First-principles data

According to DFT (r2SCAN), zinc-blende ZnS [F-43m] has a valence band edge slope dE_v/dT at 300 K with fixed lattice parameters of 0.19 meV/K, a fixed-lattice zero-point renormalisation of the valence band edge of 54 meV and an electron–phonon renormalisation of the valence band maximum at 300 K with fixed lattice parameters of 90 meV.

At the DFT (r2SCAN) level, FeGa3 [P42/mnm] shows a valence band edge slope dE_v/dT at 300 K with fixed lattice parameters of 0.18 meV/K, a fixed-lattice zero-point renormalisation of the valence band edge of 39 meV and an electron–phonon renormalisation of the valence band maximum at 300 K with fixed lattice parameters of 74 meV.

At the DFT (r2SCAN) level, Ca2Ga2SiO6(OH)2 [I-42m] shows a valence band edge slope dE_v/dT at 300 K with fixed lattice parameters of 1.05 meV/K, a fixed-lattice zero-point renormalisation of the valence band edge of 631 meV and an electron–phonon renormalisation of the valence band maximum at 300 K with fixed lattice parameters of 804 meV.

According to DFT (r2SCAN), CaGeO3 wollastonite [P-1] has a conduction band edge slope dE_c/dT at 300 K with fixed lattice parameters of -0.41 meV/K, a zero-point shift ΔE_CBM excluding lattice expansion of -208 meV and a conduction band edge shift at 300 K (fixed lattice) of -277 meV.

At the DFT (r2SCAN) level, Ba3Ge2B6O16 [P-1] shows a conduction band edge slope dE_c/dT at 300 K with fixed lattice parameters of -0.69 meV/K, a zero-point shift ΔE_CBM excluding lattice expansion of -328 meV and a conduction band edge shift at 300 K (fixed lattice) of -458 meV.

According to DFT (r2SCAN), 3R-WS2 [R3m] has a valence band edge slope dE_v/dT at 300 K with fixed lattice parameters of -0.01 meV/K, a fixed-lattice zero-point renormalisation of the valence band edge of 0.00 meV and an electron–phonon renormalisation of the valence band maximum at 300 K with fixed lattice parameters of -1 meV.

At the DFT (r2SCAN) level, FeSi-type RuSi [P213] shows a conduction band edge slope dE_c/dT at 300 K with fixed lattice parameters of -0.22 meV/K, a zero-point shift ΔE_CBM excluding lattice expansion of -58 meV and a conduction band edge shift at 300 K (fixed lattice) of -101 meV.

According to DFT (r2SCAN), SrZrN2 [No. 166] has a conduction band edge slope dE_c/dT at 300 K with fixed lattice parameters of 0.39 meV/K, a zero-point shift ΔE_CBM excluding lattice expansion of -15 meV and a conduction band edge shift at 300 K (fixed lattice) of 79 meV.

According to DFT (r2SCAN), pyrite-type MgO2 (remark: The zero-point shift is larger than 1.5 eV, far beyond any that we have tested, so it's doubtful) has a valence band edge slope dE_v/dT at 300 K with fixed lattice parameters of 0.37 meV/K, a fixed-lattice zero-point renormalisation of the valence band edge of 437 meV and an electron–phonon renormalisation of the valence band maximum at 300 K with fixed lattice parameters of 483 meV.

According to DFT (r2SCAN), cubic double perovskite Ba2ZnWO6 has a valence band edge slope dE_v/dT at 300 K with fixed lattice parameters of 0.31 meV/K, a fixed-lattice zero-point renormalisation of the valence band edge of 243 meV and an electron–phonon renormalisation of the valence band maximum at 300 K with fixed lattice parameters of 288 meV.

At the DFT (r2SCAN) level, Ca2TiO4 [No. 62] shows a conduction band edge slope dE_c/dT at 300 K with fixed lattice parameters of -0.31 meV/K, a zero-point shift ΔE_CBM excluding lattice expansion of -234 meV and a conduction band edge shift at 300 K (fixed lattice) of -280 meV.

According to DFT (r2SCAN), Li7TaO6 [R3] has a valence band edge slope dE_v/dT at 300 K with fixed lattice parameters of 0.42 meV/K, a fixed-lattice zero-point renormalisation of the valence band edge of 357 meV and an electron–phonon renormalisation of the valence band maximum at 300 K with fixed lattice parameters of 421 meV.

At the DFT (r2SCAN) level, CuAu-ordered GaAlAs2 shows a valence band edge slope dE_v/dT at 300 K with fixed lattice parameters of 0.17 meV/K, a fixed-lattice zero-point renormalisation of the valence band edge of 29 meV and an electron–phonon renormalisation of the valence band maximum at 300 K with fixed lattice parameters of 63 meV.

At the DFT (r2SCAN) level, kesterite-type Cu2ZnSnS4 shows a valence band edge slope dE_v/dT at 300 K with fixed lattice parameters of -0.04 meV/K, a fixed-lattice zero-point renormalisation of the valence band edge of 11 meV and an electron–phonon renormalisation of the valence band maximum at 300 K with fixed lattice parameters of -2 meV.

According to DFT (r2SCAN), tetragonal YSF has a conduction band edge slope dE_c/dT at 300 K with fixed lattice parameters of -0.10 meV/K, a zero-point shift ΔE_CBM excluding lattice expansion of -58 meV and a conduction band edge shift at 300 K (fixed lattice) of -72 meV.

According to DFT (r2SCAN), CuBSeS [No. 9] has a valence band edge slope dE_v/dT at 300 K with fixed lattice parameters of -0.06 meV/K, a fixed-lattice zero-point renormalisation of the valence band edge of 11 meV and an electron–phonon renormalisation of the valence band maximum at 300 K with fixed lattice parameters of -5 meV.